Simulation summary

## CaOBr, Te replacing Br in a sheet, on 1 of 8 sublattice sites
r2SCAN+rVV10 results
remark: doubtful
electron affinity (EA): 6.09 eV

## KZnP (No. 187)
DFT-HSE06 results
E_f: -0.52 eV atom⁻¹

## Mo3S2Se4 (No. 8)
MACE-MPA-0+D3(BJ) (machine-learned potential) results
wavenumber of the lowest-lying optical phonon at the Brillouin zone centre (negative if imaginary): 94.76 cm⁻¹

## Y4Zn3Al(10-10) surface (No. 166), t_film = 5.8 Å
PET-MAD-S 1.6 (machine-learned potential) results
γ_surf: 1.26 J/m²

## La5PSe4 (I4/mmm)
PET-MAD-S 1.6 (machine-learned potential) results
E_f: -2.20 eV atom⁻¹

## Ru2AlSi(110) surface (No. 123), t_film = 4.1 Å
DFT-r2SCAN results
γ_surf: 2.41 J/m²

## HfMoFe4 (F-43m)
DFT-PBEsol results
density of states within about 0.4 eV of the Fermi energy: 1.398 states/eV per atom
spin polarisation in the vicinity of the Fermi level: -2.01 %
largest atomic spin magnetic moment: 1.171 Bohr magnetons

## MnAuO3(100) surface (No. 11), t_film = 8.9 Å
LDA+U results
remark: not the ground state; doubtful: it includes the strain energy of another functional's geometry
γ_surf: 1.37 J/m²

## NbVMo2(110) surface (No. 225), t_film = 8.8 Å
HISS+SOC results
density of states within about 0.2 eV of the Fermi energy: 0.634 states/eV per atom

## stannite Cu2HgGeS4 (I-42m), Ni substituting for Hg, 1 in 4
DFT (LDA) results
remark: doubtful
total spin moment per cell: 0.000 Bohr magnetons

## Sb2SSeTe (No. 8), isolated sheet, 1 layer thick
DFT (LDA) results
remark: doubtful
VBM depth below vacuum: 5.54 eV

## HfV6Sn6(10-11) surface (No. 191), t_film = 4.1 Å
DFT-PBEsol results
γ_surf: 1.48 J/m²

## Sc3GaN (No. 221), neutral N vacancy, simulation box of 35 atoms
DFT-r2SCAN results
mean radial shift ⟨Δr⟩ of the defect's first neighbours (negative if inward): 0.033 Å
maximum atomic displacement in the host lattice: 0.034 Å

## FeSb2O6 (No. 136), neutral Fe vacancy, 36-atom supercell, referenced to the pure elements
r2SCAN+rVV10 results
remark: doubtful: it includes the strain energy of another functional's geometry
formation energy: 2.87 eV

## Rb4Zn2PbSn (No. 38), neutral interstitial Sn, simulation box of 32 atoms
PBE0 results
calculated largest spacing between adjacent energy levels near the Fermi level: 1.244 eV
calculated energy separation between the highest filled and lowest empty states: 1.244 eV

## SnGeSSe (No. 11), isolated sheet, 2 ML
r2SCAN+rVV10 results
remark: doubtful
energy of cleavage: 0.43 J/m²

## ScHfN2 (P4/mmm), (110) surface, 6.7 Å film
DFT (LDA) results
remark: doubtful: it includes the strain energy of another functional's geometry
γ_surf: 1.92 J/m²

## SrAs3 (No. 12)
DFT (LDA) results
V/N: 23.5 Å³/atom

## BaCuSn2(001) surface (No. 63), t_film = 4.6 Å
DFT-r2SCAN results
γ_surf: 0.69 J/m²

## RhCo3(0001) surface (No. 194), t_film = 4.1 Å
DFT-HSE06 results
remark: doubtful: it includes the strain energy of another functional's geometry
γ_surf: 1.39 J/m²

## CsKAs2P (No. 69), Ge replacing As, on 1 of 12 sublattice sites
DFT (LDA) results
calculated energy separation between the highest filled and lowest empty states: 0.000 eV

## Ag4Al3 (No. 160), neutral interstitial Ag, simulation box of 28 atoms
HSE12s results
remark: doubtful
density of states within about 0.4 eV of the Fermi energy: 0.215 states/eV per atom

## Ba5Nb4O15 (No. 164), P replacing O (site 3 of 3), on 1 of 15 sublattice sites
DFT-HSE06 results
calculated largest spacing between adjacent energy levels near the Fermi level: 0.640 eV
calculated energy separation between the highest filled and lowest empty states: 0.000 eV
experimental value: undoped Ba5Nb4O15 (P-3m1): band gap 3.8 eV

## ScInAl2N4(010) surface (No. 12), t_film = 7.6 Å
DFT-HSE06 results
calculated band gap: 0.79 eV